Calculated properties

amorphous InGaZnO4 with a low mass density of 5.24 g cm⁻³, Ga atom (neighbours O at 1.83, 1.85 and 1.94 Å; H at 1.59 Å; nearest metal Ga at 3.02 Å; 1.59 Å from the defect) at an O vacancy holding one H (charge +1; as H on metal; the missing O was bonded to 2 Ga and 1 Zn; nearest metals Ga at 1.8 Å, Zn at 2.0 Å, Ga at 2.7 Å, Zn at 3.1 Å and Zn at 3.6 Å) / r2SCAN ΔSCF (remark: not checked against measurements; a learned potential made the glass; without the cell's charged background, about 0.2 eV higher per unit of positive charge) / ΔBE(Ga 2p) relative to the Ga mean in the defect-free film: 0.28 eV